Calculated properties

At the r²SCAN level, YKSTe (R3m) shows a static dielectric constant ε0 of 11.8.

At the GGA-PBEsol level, Zr3N4 (R-3m) (remark: doubtful) shows a mean electronic dielectric constant ε∞ of 11.22 and an isotropically averaged refractive index n(λ → ∞) of 3.350. Experiment gives Zr3N4 (phase not stated) a refractive index of 3.2.

According to DFT-LDA, FeP2 (I4/mcm) has a DOS within ~0.2 eV of EF of 0.467 states/eV per atom.

At the r2SCAN+rVV10 level, BaCu2Si (R-3m) shows a volume of 20.9 Å3/atom.

At the HSE level, TaTi6SiC4 (P-6m2) (remark: without LO-TO splitting) shows a highest phonon wavenumber at q = 0 (without LO–TO splitting) of 696 cm⁻¹.

At the r2SCAN+D3(BJ) level, SnGe5P6 (Cm) (at 1.5 GPa) shows a calculated band gap of 0.00 eV.

At the GGA-PBEsol level, Al6AgIrTi (P4mm) shows a DOS within ~0.2 eV of EF of 0.401 states/eV per atom, a GH of 51.65 GPa, a modulus of elasticity (Hill average) of 132.7 GPa, an elastic constant C11 of 209.8 GPa, an elastic constant C12 of 15.76 GPa and an elastic constant C13 of 75.35 GPa.

At the vdW-DF-cx level, Ag2Pt3Sr (P6/mmm) shows a DOS within ~0.2 eV of EF of 0.340 states/eV per atom.

According to mTASK, Rb2P2SO5 (Imm2) has a harmonic average of the effective mass of holes over crystal directions of 2.392 m_0.

At the r²SCAN level, TlCs4Br5 (I4) shows a volume of 46.6 Å3/atom.

At the HSE level, Ag3Ga (P-6m2) shows a calculated band gap of 0.00 eV.

At the SCAN level, Sc3Rh2Pt (P4/mmm) (remark: doubtful: it includes the strain energy of another functional's geometry) shows a formation energy of -1.29 eV/atom.

According to HSE, AgKC2 (P4/mmm) has a calculated lowest direct bandgap of 3.659 eV.

According to r²SCAN, SnPb3Se4 (Cmmm) has a volume of 29.0 Å3/atom.

At the r²SCAN level, SrAgIn2Sn (I4mm) shows a formation energy of -0.43 eV/atom.

According to GGA-PBEsol, InK2H5 (P4/mmm) has an elastic constant C13 of 9.01 GPa, an elastic constant C33 of 61.65 GPa, an elastic constant C44 of 9.31 GPa, a νH of 0.252, a vL (polycrystal) of 3.613 km/s and a polycrystalline shear wave velocity of 2.082 km/s.